Calculated properties

When La₂NiP₂ (space group I4/mmm, no. 139) ((100) biaxial strain, ε = +1.5%) is calculated with hybrid DFT (HSE06), the volume is 25 Å³/atom.